4H-SiC, point defect Cd_{C}, 4H, C(h) site, neutral charge state, 2 unpaired electrons
functional: PBEsol (partly with r2SCAN force constants) + T-matrix
remark: not checked against measurements; leaves out scattering by the defect's spin or reorientation; from a small supercell, whose images affect the defect strongly
lowest resonant phonon-scattering frequency (sharp or broad, from the scattering phase shifts): 2.4 THz

zinc indium gallium oxide ZnInGaO₄ (R3m), point defect Co_{In}, ordered host, defect in charge state 0
functional: r2SCAN + T-matrix
remark: not checked against measurements; the real, disordered material conducts heat much less well
lowest resonant phonon-scattering frequency (sharp or broad, from the scattering phase shifts): 4.1 THz

bixbyite In₂O₃ (Ia-3), point defect Co_{In}, S₆-symmetric In site, q = +1, 1 unpaired electron(s)
functional: r2SCAN + T-matrix
remark: not checked against measurements; the defect's scattering is probably a little low; a charged defect's resonance can depend on the cell's size; leaves out scattering by the defect's spin or reorientation; the change in the bonds probably reaches beyond the atoms calculated
lowest resonant phonon-scattering frequency (sharp or broad, from the scattering phase shifts): 4.0 THz

cubic InP (F-43m), point defect Niᵢ, charge state +1, 1 unpaired electron
functional: r2SCAN + T-matrix
remark: not checked against measurements; the defect's scattering is probably a little low; a charged defect's resonance can depend on the cell's size; leaves out scattering by the defect's spin or reorientation
lowest resonant phonon-scattering frequency (sharp or broad, from the scattering phase shifts): 2.8 THz

wurtzite GaN, point defect Oᵢ, charge state +1, 1 unpaired electron
functional: PBEsol (partly with r2SCAN force constants) + T-matrix
remark: not checked against measurements; the defect's scattering is probably a little low; a charged defect's resonance can depend on the cell's size; leaves out scattering by the defect's spin or reorientation; from a small supercell, whose images affect the defect strongly
lowest resonant phonon-scattering frequency (sharp or broad, from the scattering phase shifts): 3.6 THz

wurtzite AlN (P63mc), Cl on N's site, charge +2
functional: PBEsol (partly with r2SCAN force constants) + T-matrix
remark: not checked against measurements; the defect's scattering is probably a little low; a charged defect's resonance can depend on the cell's size
lowest resonant phonon-scattering frequency (sharp or broad, from the scattering phase shifts): 4.9 THz

rutile SnO2 (P42/mnm), La on Sn's site, charge -1
functional: PBEsol (partly with r2SCAN force constants) + T-matrix
remark: not checked against measurements; the defect's scattering is probably a little low; a charged defect's resonance can depend on the cell's size
lowest resonant phonon-scattering frequency (sharp or broad, from the scattering phase shifts): 1.1 THz

zinc-blende GaSb (F-43m), B on Ga's site, neutral
functional: r2SCAN + T-matrix
remark: not checked against measurements
lowest resonant phonon-scattering frequency (sharp or broad, from the scattering phase shifts): 2.8 THz

C (Fd-3m), substitutional vanadium dopant, charge state -1, 2 unpaired electrons
functional: HSE06 (partly with r2SCAN force constants) + T-matrix
remark: not checked against measurements; leaves out scattering by the defect's spin or reorientation; from a small supercell, whose images affect the defect strongly
lowest resonant phonon-scattering frequency (sharp or broad, from the scattering phase shifts): 6.9 THz

zincblende GaAs, point defect Mnᵢ, charge state +2, 5 unpaired electrons
functional: r2SCAN + T-matrix
remark: not checked against measurements; the defect's scattering is probably a little low; a charged defect's resonance can depend on the cell's size; leaves out scattering by the defect's spin or reorientation
lowest resonant phonon-scattering frequency (sharp or broad, from the scattering phase shifts): 3.5 THz

α-Ga₂O₃ (R-3c), point defect Niᵢ, charge state +2, 2 unpaired electrons
functional: PBEsol (partly with r2SCAN force constants) + T-matrix
remark: not checked against measurements; the defect's scattering is probably a little low; a charged defect's resonance can depend on the cell's size; leaves out scattering by the defect's spin or reorientation
lowest resonant phonon-scattering frequency (sharp or broad, from the scattering phase shifts): 3.8 THz

α-Al2O3 (R-3c), As on O's site, charge -1
functional: r2SCAN + T-matrix
remark: not checked against measurements; the defect's scattering is probably a little low; a charged defect's resonance can depend on the cell's size
lowest resonant phonon-scattering frequency (sharp or broad, from the scattering phase shifts): 3.5 THz

periclase (MgO), point defect K_{Mg}, defect charge of -1
functional: HSE06 (partly with r2SCAN force constants) + T-matrix
remark: not checked against measurements; the defect's scattering is probably a little low; a charged defect's resonance can depend on the cell's size
lowest resonant phonon-scattering frequency (sharp or broad, from the scattering phase shifts): 7.1 THz